Calculated properties

| Crystal | Case | Method | d(H–In) at the defect (64-atom host supercell, 1 k-point) [Å] |
|---|---|---|---|
| zinc blende ZnSe | In replacing Zn adjacent to a H interstitial (In_{Zn}–H_{i}), charge state 0, C_3v symmetry | HSE06 at r2SCAN's lattice | 1.806 |